First-principles data

crystal & symmetry & system & functional & free path beyond which half of the heat is carried at 300 K by the Boltzmann equation in a learned potential [nm] \\
\hline
LiScO2 & I41/amd & temperature: 300 & Boltzmann equation in PET-MAD (on a structure that the potential relaxed and DFT didn't) & 21.6 \\